{"formula": "K2PbMnV2O8", "sg": "P-3m1", "xc": "PBEsol+U", "maximum local spin moment [μ_B]": 4.585}